DFT results

crystal & symmetry & case & method & remark & defect–dislocation interaction energy at defect charge q = +1, with attraction counted as positive [eV] \\
\hline
Si & Fd$\bar{3}$m, No. 227 & chromium interstitial at the 90° Shockley partial, Burgers vector 1/6⟨112⟩, line along ⟨110⟩, glide plane (111), core structure: glide set, with the single-period reconstruction, one defect per 15.4 Å of line & HSE06 on r²SCAN geometries & the same calculation in r2SCAN missed its lab check; the clean core has a lower form, which was corrected for & 0.47 \\